r2SCAN+rVV10 gives the reaction Si-H* + SiH3Me → Si-SiH2Me* + H2 (ligand exchange on a hydrogen-ended surface) on Si(100)-(2×1), with one H on each dimer atom (1.18 nm² cell) (remark: not checked against measurements; a lower path may exist) a ΔE‡ relative to the adsorbed reactants of 2.42 eV, a relative energy of the TS (separated reactants = 0) of 2.20 eV and an overall barrier for reaction and desorption, taken as the largest uphill energy difference from any earlier to any later state of 2.42 eV.

ωB97M-V//r2SCAN+rVV10 gives the ligand transfer F* + BCl3 → Cl* + BFCl2, which hands Cl to a top Ga atom (originally bonded to 5 F; already with 1 Cl in place of as many F) on 5-fold site on the GaF₃(011̄2) surface (2.01 nm² cell) (remark: r2SCAN+rVV10 missed its lab check on barriers; other bonds change too) an activation energy barrier, intermediate as reference of 0.35 eV, a transition-state energy vs. reactants at infinite separation of -0.95 eV and an energy barrier of the back reaction from an intermediate of 0.30 eV.

HSE06-D3(BJ)//r2SCAN+rVV10 with a ωB97M-V cluster correction predicts that the etch step (*O)2SiF2 + HF(g) + NH3(g) → (*O)SiF3 + *OH + NH3(g) (HF breaking the Si-O back bond, with NH3 as the proton's relay; once the site has reacted with 1 HF) on (101) surface of α-cristobalite SiO₂ with 4.9 fluorine atoms per square nanometer (1.63 nm² cell) (remark: r2SCAN+rVV10 missed its lab check on barriers; a barrierless path may exist; a higher saddle may lie on the way; the saddle covers only a later part of the step) has a reaction barrier relative to the initial structure of the pathway of 0.17 eV, a relative TS energy (separated reactants = 0) of -0.89 eV and an overall reaction barrier, taken as the greatest climb from any state to a later one on the energy profile including desorption of 0.79 eV.

rev-vdW-DF2//r2SCAN+rVV10 gives the reaction AlMe2(OiPr) → AlMe(OiPr)* + Me* (dissociative adsorption) on bare TiN(100) (1.16 nm² cell) (remark: r2SCAN+rVV10 missed its lab check on barriers; its electronic state is in doubt) an activation energy with respect to the adsorbed reactant of 1.90 eV, a saddle-point energy relative to the separated reactants of -0.54 eV and a reverse barrier height Eb,rev of 0.01 eV.

rev-vdW-DF2//r2SCAN+rVV10 gives the reaction TiCl4 → TiCl3* + Cl* (dissociative adsorption) on clean Pd(111) (1.05 nm² cell) (remark: r2SCAN+rVV10 missed its lab check on barriers; its electronic state is in doubt) an activation energy with respect to the adsorbed reactant of 0.14 eV, a saddle-point energy relative to the separated reactants of -1.49 eV, a reverse barrier height Eb,rev of 0.26 eV and a max(Ej − Ei) over all states i and later states j of the reaction path of 0.14 eV.

RPBE//r2SCAN+rVV10 predicts that the reaction N-H* + SiH3(NsBu2) → N-SiH3* + HNsBu2 (first ligand exchange; NsBu2 = di-sec-butylamido) on (0001)-oriented beta-Si₃N₄ with surface concentrations of 6.0 NH₂/nm2 and 6.0 NH/nm2 (1.50 nm² cell) (remark: r2SCAN+rVV10 missed its lab check on barriers) has a ΔE‡ relative to the adsorbed reactants of 1.44 eV, a relative energy of the TS (separated reactants = 0) of 2.11 eV, a reverse barrier from the adsorbed products of 1.77 eV and an overall barrier for reaction and desorption, taken as the largest uphill energy difference from any earlier to any later state of 2.11 eV.

HSE06-D3(BJ)//r2SCAN+rVV10 gives the reaction O-H* + WF6 → O-WF5* + HF (first ligand exchange) on hydroxylated hexagonal La₂O₃(0001) (10.0 OH nm⁻²) (1.20 nm² cell) (remark: r2SCAN+rVV10 missed its lab check on barriers; a higher saddle may lie on the way; a more strongly bound state lies off this path; other bonds change too) an activation energy with respect to the adsorbed reactant of 1.07 eV.

HSE06-D3(BJ)//r2SCAN+rVV10 predicts that the ligand transfer F* + AlCl(CH3)2 → Cl* + AlF(CH3)2, which hands Cl to a top In atom (originally bonded to 6 F; already with 2 Cl in place of as many F) on (011̄2)-oriented InF₃ surface (1.17 nm² cell) (remark: r2SCAN+rVV10 missed its lab check on barriers; no saddle was found; the ligand ends on another atom) has a reaction barrier with respect to the adsorbed reactant of 1.94 eV.

ωB97M-V//r2SCAN+rVV10 predicts that the reaction O-H* + ZnEt2 → O-ZnEt* + C2H6 (first ligand exchange) on hydroxylated wurtzite ZnO(10-10), with 3.0 terminal OH, 3.0 bridging OH and 3.0 H2O per nm² (1.34 nm² cell) (remark: r2SCAN+rVV10 missed its lab check on barriers) has an activation energy with respect to the adsorbed reactant of 0.61 eV, a saddle-point energy relative to the separated reactants of -0.18 eV, a reverse barrier from the adsorbed products of 1.69 eV and an energetic span of the reaction path, desorption included (largest rise from any state to a later one) of 0.61 eV.

r2SCAN+rVV10 gives the reaction O-H* + NbCl5 → O-NbCl4* + HCl (first ligand exchange) on hydroxylated monoclinic HfO2(-111), with 2.3 terminal OH and 2.3 bridging OH per nm² (1.31 nm² cell) (remark: this method missed its lab check on barriers; other bonds change too; the saddle covers only part of the step) a ΔE‡ relative to the adsorbed reactants of 0.86 eV, a relative energy of the TS (separated reactants = 0) of -2.17 eV and a reverse barrier, transition-state energy minus that of an intermediate of 0.35 eV.

rev-vdW-DF2//r2SCAN+rVV10 gives the reaction AlCl3(g) + NH2* → NH(AlCl2)* + HCl(g) (exchange with a surface group; the two bonds swap partners) at a surface In atom on otherwise uncovered (101̄0) surface of InN (a neighbouring N bears H, 1.61 nm² cell) (remark: not checked against measurements; a higher saddle may lie on the way; other bonds change too; the surface rearranged as it relaxed) a transition-state energy relative to an intermediate of 1.96 eV, a saddle-point energy relative to the separated reactants of -1.91 eV, a reverse barrier height with respect to an intermediate of 1.74 eV and an energetic span of the reaction path, desorption included (largest rise from any state to a later one) of 2.57 eV.

RPBE//r2SCAN+rVV10 predicts that the reaction Ti(OiPr)4 → Ti(OiPr)3* + OiPr* (dissociative adsorption) on bare Ge(100), with buckled dimers (p(2×2)) (1.28 nm² cell) (remark: r2SCAN+rVV10 missed its lab check on barriers; a lower path may exist; crowded by its periodic images) has an activation energy with respect to the adsorbed reactant of 0.21 eV, a saddle-point energy relative to the separated reactants of 0.62 eV, a reverse barrier height Eb,rev of 0.27 eV and a max(Ej − Ei) over all states i and later states j of the reaction path of 0.62 eV.